Computed values

DFT (PBEsol) predicts that Cu2HgSnS4 [Ama2] has a heat of formation of -0.27 eV per atom.
DFT-LDA predicts that Sc2Ni3 [Cmce] (remark: doubtful: it includes the strain energy of another functional's geometry) has a heat of formation of -0.48 eV per atom.
SevenNet-0 (machine-learned potential) gives VTaCoSi2 [I-4m2] a heat of formation of -0.08 eV per atom.
DFT (r2SCAN) predicts that ScNi2Ga7 [I4/mmm] has a heat of formation of -0.46 eV per atom.
TPSS predicts that K2HgTiSe4 [I-42m] has a heat of formation of -0.98 eV per atom.
DFT (r2SCAN) predicts that PbBi3Fe3TiO12 [R3] has a heat of formation of -1.70 eV per atom.
PET-OMAD-S (machine-learned potential) gives Pb3SnS3Te [Amm2] a heat of formation of -0.46 eV per atom.
r2SCAN+D3(BJ) predicts that AlB3N3P [Imm2] has a heat of formation of -0.66 eV per atom.
TPSS gives CsLiZrF6 [P-31c] (remark: doubtful: it includes the strain energy of another functional's geometry) a heat of formation of -3.42 eV per atom.
DFT (r2SCAN) predicts that MoW2Ge [Ama2] has a heat of formation of 0.06 eV per atom.
PET-OMat-S (machine-learned potential) gives Al3GaGe4Se4 [C2/m] (remark: doubtful: it includes the strain energy of another functional's geometry) a heat of formation of -0.47 eV per atom.
hybrid DFT (HSE06) gives HgIn4Sb4S [R3m] (remark: doubtful: it includes the strain energy of another functional's geometry) a heat of formation of -0.23 eV per atom.
hybrid DFT (HSE06) gives CdHg3Zn4Se8 [P3m1] a heat of formation of -0.62 eV per atom.
hybrid DFT (HSE06) predicts that InB5N4P2 [P-6m2] (remark: doubtful: it includes the strain energy of another functional's geometry) has a heat of formation of 0.66 eV per atom.
DFT (r2SCAN) gives Ge2W [I4/mmm] a heat of formation of 0.13 eV per atom.
hybrid DFT (HSE06) gives W2Ti2STe7 [P3m1] (remark: doubtful: it includes the strain energy of another functional's geometry) a heat of formation of -0.45 eV per atom.